Within r2SCAN+rVV10//rev-vdW-DF2, the reaction Ni(iPr-dad)* → Ni* + iPr-dad* on Al-terminated NiAl(100) (iPr-dad: 1,4-diisopropyl-1,4-diazabutadiene) (remark: the same calculation in rev-vdW-DF2 missed its lab check; the saddle has no imaginary mode on a rigid slab; the barrier may be too low, as DFT didn't follow the whole path; an earlier saddle may be higher) is found to have an activation energy (Ea) relative to the adsorbed reactant state of 0.88 eV.